DFT results

- cobalt digermanide (CoGe2) [P42/mnm], under biaxial strain of +2% in the (001) plane: GGA-PBEsol volume 16.6 Å³/atom
- GaMnSi [Pnma]: r²SCAN volume 12.0 Å³/atom
- Al4CoPtRu2 [P4mm]: r²SCAN volume 13.1 Å³/atom
- PdTeSe [P-3m1]: r²SCAN+D3(BJ) volume 22.0 Å³/atom
- Cs2I5Sc [P4/mmm], uniaxial strain ε = +1.5% along [001]: GGA-PBEsol volume 48.2 Å³/atom
- Cd2Mg2S3Se [Cmm2]: HSE volume 24.9 Å³/atom
- Pb2SnMg2Se5 [I4mm]: GGA-PBEsol volume 25.3 Å³/atom
- NbPt14Ti [P-1]: r²SCAN volume 15.3 Å³/atom